Simulation summary

Within transition-state theory on optB88-vdW//r2SCAN+rVV10, tris(acetylacetonato)rhodium adsorbed on a full inhibitor layer of (dimethylamino)trimethylsilane (bound by SiMe3(NMe2) → SiC5H14N* + ½ H2; 1.9 per nm²), less one molecule per cell, on bare Ru(0001) (1.57 nm² cell) (remark: not checked against measurements; with estimated vibrations) is found to have an activation energy of non-dissociative desorption at 250 °C (Arrhenius) of 1.82 eV, a common logarithm of k_des in s⁻¹ for the molecularly adsorbed species leaving intact at 150 °C of 1.0, a common logarithm of k_des in s⁻¹ for the molecularly adsorbed species leaving intact at 250 °C of 5.2 and a common logarithm of k_des in s⁻¹ for the molecularly adsorbed species leaving intact at 350 °C of 8.0.